First-principles data

ScInN2 (space group Pmmn) was studied in PET-OMat-S (machine-learned potential), where its bulk modulus equals 177 GPa.